A zinc dopant on a silicon site in 4H-SiC (4H polytype, charge 0, spin 1, on the hexagonal site of Si, about Cs symmetry, nucleus: Si with 4 C at 1.85 to 1.89 Å, 1.85 Å from the atom with the most spin, mean of 2 alike) was studied in hybrid DFT (HSE06), where its net spin within the atom's Voronoi cell equals 0.004 electrons, its site-projected net spin of s character (PAW sphere) equals -0.002 electrons, its integrated p spin density inside the atomic PAW sphere equals -0.004 electrons and its d-orbital spin population in the atom's PAW sphere equals 0.007 electrons.
Within HSE06 ΔSCF on r2SCAN+rVV10 geometries, a Cl atom (in Cl3Si; bonded to Si, and to Zn of the surface) of reacted SiCl4 (split into Cl3Si (on O and Zn) and Cl (on Ga)) on pristine am-InGaZnO4 surface (adsorption density 0.86 nm⁻²) (remark: its lab check passed, but had no case like this; one small patch, and a learned potential made the glass; other products may be lower) is found to have a Cl 2p3/2 core-electron binding energy (CEBE) from the adsorbate-free substrate's vacuum level on a scale anchored to one measured line of 206.42 eV.
The reaction Mo(C6H6)2 → C12H11Mo* + H* (by C-H scission, on the surface's metal atoms) at a full inhibitor layer of bis(dimethylamino)dimethylsilane (bound by SiMe2(NMe2)2 → SiC4H12N* + C2H6N*; 1.1 per nm²) on clean (100)-oriented TiN surface (1.78 nm² supercell) was studied in rev-vdW-DF2//r2SCAN+rVV10 (remark: not checked against measurements; a structure isn't fully relaxed; from a constrained structure, not a true saddle), where its transition-state energy relative to the separated reactants equals 1.47 eV and its change in transition-state energy due to the inhibitor (inhibited − uninhibited, most favorable site on each) equals 1.00 eV.
Within hybrid DFT (HSE06), a rhodium dopant on an indium site in c-In2O3 (energetically preferred configuration in each charge state) (remark: the supercell may bias an open shell's anisotropy; not checked against measurements) is found to have a lowest (most negative or least positive) strain derivative of the formation energy among defect orientations, (001) biaxial tension, charge state +1, Fermi level at the valence band maximum of 67 meV/%, a maximum dE_f/dε over defect orientations for biaxial tensile strain in the (001) plane, q = +1, EF at the VBM of 87 meV/%, a rate of change of the formation energy with uniaxial-stress tensile strain along [110], q = +1, Fermi energy at the valence band edge, lowest value over orientations of 16 meV/% and a maximum strain derivative of the defect formation energy over orientations, uniaxial tension along [110], charge state +1, Fermi level at the VBM of 40 meV/%.
Within LC-ωPBE-D3(BJ)/SMD//B3LYP-D4, Ge–O bond breaking by HF(aq) in the oxide of SiGe modeled as a GeF3-OSiH3 cluster (with 3 extra explicit water molecules and 1 M etchant, via an associative route) (remark: this method missed its lab check) is found to have an activation free energy at 25 °C (largest rise from the reactants or any earlier minimum) of 41.5 kJ mol⁻¹ and a log10 k (Eyring, per bond, k in s⁻¹, 25 °C, 1 M etchant) of 5.5.
Within ωB97M-V//ωB97X-D3(BJ), the gas-phase dissociation CoMe(CO)4⁺ → Co(CO)4 + CH3⁺ (remark: not checked against measurements; the double hybrid and the other functionals disagree) is found to have a fragmentation energy at 0 K of 4.00 eV.
MoO2Cl2 adsorbed on a full inhibitor layer of 1,3-diisopropylimidazol-2-ylidene (bound by IiPr → IiPr*; 0.9 per nm²) on a-Al2O3 slab with 7.2 surface OH per nm² (1.11 nm² supercell) was studied in rev-vdW-DF2//r2SCAN+rVV10 (remark: not checked against measurements; one patch of a glass that a learned potential made; the slab has a lower form), where its ΔE_ads for the molecularly adsorbed state (negative = stable) equals -1.57 eV.
Within HSE06 on r2SCAN geometries, an O atom (bonded to 3 In and 1 Zn; 2.73 Å from the defect) at an O vacancy holding one H (charge +1; as H on metal; the missing O was bonded to 3 In and 1 Zn; nearest metals Zn at 1.8 Å, In at 2.1 Å, In at 2.3 Å, In at 2.6 Å and In at 3.4 Å) in amorphous In-Zn mixed oxide with a molar In-to-Zn ratio of 2:1 (remark: such values missed their lab check; a learned potential made the glass) is found to have a nuclear quadrupole coupling constant C_Q of ¹⁷O of -1.58 MHz.